formula; symmetry; system; method; remark; surface energy per unit area [J/m²]
AgIn(11-20) surface; P-6m2; slab thickness = 6.3 Å; vdW-DF-cx; doubtful: it includes the strain energy of another functional's geometry; 0.8
TiNbGe2Si2(100) surface; C2; slab thickness = 6.4 Å; DFT-PBE; doubtful: it includes the strain energy of another functional's geometry; 1.7